Calculated properties

Formula  Space group  System  Functional  Remark  Result
TaW4Mo5  P4/mmm  (101) surface, 9.3 Å film  hybrid DFT (HSE06)  -  calculated band gap 0.00 eV
CsCuS  Cmcm  neutral Cs vacancy, 36-atom cell  DFT (r2SCAN)  doubtful  net spin moment of the cell 1 μB